DFT results

Calculations on Sc2Ir3Ge (R-3m) with r²SCAN yield a Bader volume averaged over Sc sites of 10.7 Å^3, a Bader volume averaged over Ir sites of 21.2 Å^3 and a Bader volume averaged over Ge sites of 13.3 Å^3.

With r2SCAN+rVV10, we obtain for NbOF$_3$ (Aem2) a ratio of bulk to shear moduli (K/G) of 1.28, a longitudinal acoustic velocity of 5.06 km/s, a shear-wave speed c$_s$ of 3.13 km/s, a v$_m$ of 3.45 km/s, a Θ$_D$ of 440 K and a minimal lattice thermal conductivity (k$_{min}$) of 1.2 W m-1 K-1.

With r²SCAN, we obtain for monoclinic Bi2CuSbO6 (No. 14) a ratio of bulk to shear moduli (K/G) of 1.99, a longitudinal acoustic velocity of 3.85 km/s, a shear-wave speed c$_s$ of 2.11 km/s, a v$_m$ of 2.36 km/s, a Θ$_D$ of 293 K and a minimal lattice thermal conductivity (k$_{min}$) of 0.79 W m-1 K-1.

With r²SCAN, we obtain for CdZnSeS (R3m) a Bader volume averaged over Cd sites of 20.7 Å^3, a Bader volume averaged over Zn sites of 14.7 Å^3, a Bader volume averaged over Se sites of 31.0 Å^3 and a Bader volume averaged over S sites of 29.5 Å^3.

Calculations on VNiZn$_2$ (P4mm) with r²SCAN yield a real permittivity ε′ at 633 nm of 4.7 and an imaginary part of the dielectric function at 633 nm of 24.

Calculations on SrLaRh$_2$Ga$_4$ (Amm2) with r²SCAN yield a real permittivity ε′ at 633 nm of -3.2 and an imaginary part of the dielectric function at 633 nm of 14.

Calculations on CsLa2CuSe4 (Cmcm) with r2SCAN+rVV10 yield an electron effective mass m$_e$* along the a direction of 0.38 m0, an electron m* (∥ b) of 0.98 m0 and an effective electron mass in the c direction of 1.9 m0.

With r²SCAN, we obtain for YPdAgIn (F$\bar{4}$3m) a plasma frequency ω$_p$ of 5.32 eV, a √⟨v_F²⟩ of 6.42 ×10⁵ m/s and a product of resistivity and mean free path of 11.8 ×10⁻¹⁶ Ω m².

Calculations on Cs$_2$Au$_2$SnS$_4$ (Fddd) with r2SCAN+rVV10 yield a d$_{NN}$(Au–S) of 2.31 Å, a d$_{NN}$(Sn–S) of 2.43 Å and a d$_{NN}$(Cs–S) of 3.52 Å.

With r²SCAN, we obtain for PbBiO(AsO$_4$) (C2/m) a hole effective mass at 7 degrees from the crystallographic a direction of 1.3 m0, a b-axis hole effective mass of 4.0 m0 and a hole effective mass at 7° from the c* axis of 4.8 m0.

With r²SCAN, we obtain for Y$_2$FeCuC (P4/mmm) a 2p orbital population per C atom (occupied states) of 3.5 and an occupied C 2p band center relative to the Fermi level of -3.12 eV.

Calculations on BaTbNpO$_6$ (P$\bar{3}$1c) with r²SCAN (remark: 4f levels left out) yield a ΔE$_{hull}$ of 96 meV per atom and a density ρ of 6.53 g/cm^3.